Formula; Symmetry; Case; Theory; Remark; Result
CaAl2Cu4; I4/mmm; -; r2SCAN+D4; doubtful: it includes the strain energy of another functional's geometry; formation energy from the elements -0.22 eV/atom
Ta3Pb; P4/mmm; -; HSE; -; lowest zone-center optical phonon frequency (negative if imaginary) 111.5 cm-1
MgPtPd2; P4/mmm; -; rVV10; -; V/N 16.0 Å³/atom
B2NP; P3m1; +3% (10-10) biaxial strain; r²SCAN; -; lowest zone-center optical phonon frequency (negative if imaginary) 294.1 cm-1